rVV10 gives CH4 [C2/c, No. 15] a volume of 8.7 Å³ per atom.